Computed values

compound	symmetry	case	theory	remark	result
ZrTiTe4	P2/m	Sc substituting for Zr, 1 in 4	r2SCAN+rVV10+SOC	doubtful: it includes the strain energy of another functional's geometry	substitution energy -0.46 eV
TiNbMnRu	F-43m	(110) surface, 6.5 Å film	r2SCAN+rVV10	doubtful	magnetic moment 0.43 μB per atom
Au3Sc(100) slab	Pmmn, #59	7.2 Å thick	r2SCAN meta-GGA	-	density of states within about 0.2 eV of the Fermi level 0.355 states/eV per atom
PdIn	P6/mmm	Cd substituting for In (site 2 of 2), 1 in 18	DFT (PBEsol)	-	density of states within about 0.4 eV of the Fermi level 0.385 states/eV per atom